DFT results

## a-SiO2 slab carrying 1.4 free OH per nm² of surface, etch step (*O)3Si(OH) + HF(g) + H2O(g) → (*O)2SiF(OH) + *OH + H2O(g) (HF breaking the Si-O back bond, with H2O as the proton's relay), Si site with initial Si-O bond lengths of 1.62, 1.63, 1.65 and 1.66 Å, cleavage of the 1.66 Å bond, 1.45 nm² surface cell
r2SCAN+rVV10 results
remark: not checked against measurements; one patch of a glass that a learned potential made; one site of one small amorphous model; the surface is metastable, as it has a lower form
energy of reaction from infinitely separated reactants to surface-bound products prior to desorption: -2.79 eV